We ran rev-vdW-DF2 on cod adsorbed on Pt(111) (cod: 1,5-cyclooctadiene) and found that its nearest-neighbour C_ads–Pt_surf distance is 2.10 Å and its longest C-C bond length in the adsorbate is 1.54 Å.